Computed values

## AbC BcA-stacked HfSSe/SnS2 heterobilayer with HfSSe on top, ordered S-Hf-Se from the bottom, stacking written from the bottom layer up, anion sites capitalized, lattice mismatch fully accommodated by strain
optB86b-vdW results
remark: not checked against measurements
valence band edge Ev relative to the vacuum above the top surface: -5.865 eV
conduction band minimum relative to the top vacuum level: -5.409 eV

## single TaOBr2 sheet adopting the NbOI2 crystal structure, polar initial guess, then relaxed
HSE06 on r2SCAN+rVV10 geometries results
remark: not checked against measurements; it has no polar well
valence band maximum relative to the vacuum above (at X): -6.085 eV
CBM at Y vs. vacuum (top surface): -4.225 eV

## bilayer of GaSe-type Ga2SSe (Se-Ga-Ga-S from the bottom) on PtSe2 in AbC BccB stacking, stacking written from the bottom layer up, anion sites capitalized, lattice mismatch fully accommodated by strain
rev-vdW-DF2 results
remark: not checked against measurements
valence band edge Ev relative to the vacuum above the top surface: -5.809 eV
conduction band minimum relative to the top vacuum level: -4.642 eV

## single-layer AgInP2Se6 with the CuInP2S6 structure, down-polarized, optimized from a polar initial structure
r2SCAN+rVV10 results
remark: not checked against measurements; it has no polar well
VBM at K relative to the vacuum level above: -5.603 eV
Γ-valley conduction band edge Ec relative to the vacuum level on the upper side: -4.293 eV

## SnSSe monolayer on a GaSe monolayer in AbbA CbA stacking, with SnSSe ordered Se-Sn-S from the bottom, stacking written from the bottom layer up, anion sites capitalized, lattice mismatch fully accommodated by strain
optB86b-vdW results
remark: not checked against measurements
valence band edge Ev relative to the vacuum above the top surface: -6.234 eV
conduction band minimum relative to the top vacuum level: -5.600 eV

## 1L CdCl2 on 1L HfSe2 with parallel alignment and AbC-AbC stacking order, stacking written from the bottom layer up, anion sites capitalized, lattice mismatch fully accommodated by strain
DFT-LDA results
remark: not checked against measurements
valence band edge Ev relative to the vacuum above the top surface: -5.551 eV
conduction band minimum relative to the top vacuum level: -5.176 eV

## bilayer of α-In2Se3-type In2Te3 (fourfold side down) on α-In2Se3-type In2Te3 (fourfold side up) in AcBbA CbBaC stacking, sites labeled bottom to top, uppercase for anions and lowercase for cations
rev-vdW-DF2 results
remark: not checked against measurements
valence band edge Ev relative to the vacuum above the top surface: -5.628 eV
conduction band minimum relative to the top vacuum level: -5.275 eV

## single-layer GaInSe2Te with the α-In2Se3 structure, layer sequence Se–Ga–Te–In–Se from the bottom, relaxed from a polar starting structure with the fourfold-coordinated metal at the bottom and the sixfold-coordinated one on top
GGA-PBEsol results
remark: not checked against measurements; rough, as the gap is nearly or fully closed
valence band edge Ev relative to the vacuum above the top surface: -5.300 eV
conduction band minimum relative to the top vacuum level: -5.334 eV

## bilayer of α-In2Se3-type Al2Te3 (fourfold side down) in AbBcA CaAbC stacking, sites labeled bottom to top, uppercase for anions and lowercase for cations
HSE06 on r2SCAN+rVV10 geometries results
remark: not checked against measurements; rough, as the gap is nearly or fully closed
VBM energy at 0.26 of the Γ→M path referenced to the vacuum level above: -6.035 eV
fraction of the VBM state localized on layer 1 from the bottom: 0.00 %
fraction of the VBM state localized on layer 2 from the bottom: 100 %
CBM energy at the M point referenced to the top-surface vacuum level: -5.976 eV
fraction of the CBM probability density in layer 1 from the bottom: 98 %
fraction of the CBM probability density in layer 2 from the bottom: 2 %

## monolayer HfS2 on a polar monolayer of CuInP2Se6, √3×√3 on 1×1 cells, rotated by 30°, the polar layer strained to fit, the polar layer's dipole towards HfS2, which lies on its side with the Cu
rev-vdW-DF2 with spin-orbit coupling results
remark: not checked against measurements; rough, as the gap is nearly or fully closed
valence band top relative to E_vac on the upper side, at the folded-zone Γ point of the supercell: -5.413 eV
fraction of the VBM state localized on layer 1 from the bottom: 100 %
fraction of the VBM state localized on layer 2 from the bottom: 0.00 %
conduction band minimum relative to the vacuum above, at M in the supercell's folded zone: -5.350 eV
fraction of the CBM probability density in layer 1 from the bottom: 2 %
fraction of the CBM probability density in layer 2 from the bottom: 98 %

## bilayer of GaSe-type Ga2SSe (Se-Ga-Ga-S from the bottom) on GaS in AbbA CbbC stacking, stacking written from the bottom layer up, anion sites capitalized, lattice mismatch fully accommodated by strain
DFT-LDA results
remark: not checked against measurements
valence band edge Ev relative to the vacuum above the top surface: -6.089 eV
conduction band minimum relative to the top vacuum level: -4.297 eV

## monolayer boron phosphide on a polar monolayer of α-In2Se3-type Ga2Se3, 2×2 on √3×√3 cells, rotated by 30°, the polar layer strained to fit, the polar layer's dipole towards boron phosphide, which lies on its fourfold side
optB86b-vdW results
remark: not checked against measurements
valence band edge Ev relative to the vacuum above the top surface: -4.683 eV
conduction band minimum relative to the top vacuum level: -4.390 eV

## bilayer of WSiGeN4 (N-Si-N-W-N-Ge-N from the bottom) on WSiGeN4 (N-Ge-N-W-N-Si-N from the bottom) in AbBcBbA CbBaBbC stacking, sites labeled bottom to top, uppercase for anions and lowercase for cations
DFT-LDA results
remark: not checked against measurements
valence band edge Ev relative to the vacuum above the top surface: -5.653 eV
conduction band minimum relative to the top vacuum level: -4.032 eV

## homobilayer of antiparallel GaSe-type AlSe in the AbbA CbbC configuration, sites labeled bottom to top, uppercase for anions and lowercase for cations
rev-vdW-DF2 with spin-orbit coupling results
remark: not checked against measurements
E_VBM relative to the top-surface vacuum level, at k = Γ + 0.21(K − Γ): -5.761 eV
fraction of the VBM state localized on layer 1 from the bottom: 50 %
fraction of the VBM state localized on layer 2 from the bottom: 50 %
conduction band minimum (CBM) relative to the top-side vacuum level, at 0.92 of the way from Γ to M: -4.076 eV
fraction of the CBM probability density in layer 1 from the bottom: 50 %
fraction of the CBM probability density in layer 2 from the bottom: 50 %

## single-layer NbOI2 with the NbOI2 structure, -2% along the halogen-bridged axis, metal-oxygen chain axis held at its value, relaxed from the polar configuration
GGA-PBEsol results
remark: not checked against measurements
valence band edge Ev relative to the vacuum above the top surface: -5.264 eV
conduction band minimum relative to the top vacuum level: -4.532 eV

## an antiparallel bilayer of CdI2-type ZnCl2 on HfS2 in AbC AcB stacking, sites lettered from the bottom, anions in capitals, strained to a common lattice
optB86b-vdW results
remark: not checked against measurements
valence band edge Ev relative to the vacuum above the top surface: -6.332 eV
conduction band minimum relative to the top vacuum level: -5.250 eV